* Mg14YSc [P4/mmm], In substituting for Mg (next to 8 Mg), 3.57% In: LDA (VWN)+SOC density of states within about 0.4 eV of the Fermi energy 0.542 states/eV per atom
* hexagonal ZnY4N3 [P6_3/mmc, #194], Vac_Zn^0 center, periodic cell with 48 atoms: PBEsol density of states within about 0.4 eV of the Fermi energy 0.435 states/eV per atom
* tetragonal Zn4PtMg5 [P4/mmm, #123], Al_Mg center (next to 6 Mg and 8 Zn), substituted fraction x = 1/20: r²SCAN (remark: doubtful) density of states within about 0.4 eV of the Fermi energy 0.273 states/eV per atom
* Cu3Au-type SnPt3, Au_Sn center, substituted fraction x = 1/8: vdW-DF2 density of states within about 0.4 eV of the Fermi energy 0.625 states/eV per atom
* tetragonal InIr4La2As3 [P-4m2, #115], Ge_As center (8-fold site), substituted fraction x = 1/12: r²SCAN density of states within about 0.4 eV of the Fermi energy 0.478 states/eV per atom
* L10 AuCu [P4/mmm], Ti substituting for Cu, 1 in 16: r2SCAN+SOC density of states within about 0.4 eV of the Fermi energy 0.329 states/eV per atom
* A15 trichromium silicide, As_Cr center, substituted fraction x = 1/24: PBEsol density of states within about 0.4 eV of the Fermi energy 0.723 states/eV per atom
* cubic Pd12Mo [Im-3, #204], Mo_i^0 center, periodic cell with 26 atoms: PBEsol density of states within about 0.4 eV of the Fermi energy 0.993 states/eV per atom
* τ-manganese aluminum: AM05 density of states within about 0.4 eV of the Fermi energy 0.631 states/eV per atom, spin polarization near the Fermi level -37.99 %, max. atomic spin moment ms 2.386 μ_B [experiment: MnAl (τ, P4/mmm): ordered moment 1.94 μB (for Mn)]
* tetragonal CdCaGe [P4/nmm, #129]: r²SCAN density of states within about 0.4 eV of the Fermi energy 0.188 states/eV per atom
* trigonal Pd6Sb2P [P31m, #157], Vac_Pd^0 center (11-fold site), periodic cell with 27 atoms: HSEsol density of states within about 0.4 eV of the Fermi energy 0.398 states/eV per atom
* Mg3Y3Au2Ag [P-62m]: r²SCAN density of states within about 0.4 eV of the Fermi energy 0.734 states/eV per atom
* hexagonal Cr3Hf2Si [P6_3/mmc, #194]: r²SCAN density of states within about 0.4 eV of the Fermi energy 0.867 states/eV per atom
* orthorhombic Pt4HfScSi2 [Amm2, #38], Ge_Si center (next to 3 Hf and 6 Pt), 12.5% Ge doping: HSE06 density of states within about 0.4 eV of the Fermi energy 0.236 states/eV per atom
* tetragonal Zn4Au3RhLa2 [P-4m2, #115]: BEEF-vdW density of states within about 0.4 eV of the Fermi energy 0.642 states/eV per atom
* rhombohedral ZnNiIrSr [R3m, #160], Vac_Sr^0 center, periodic cell with 32 atoms: HSEsol density of states within about 0.4 eV of the Fermi energy 0.357 states/eV per atom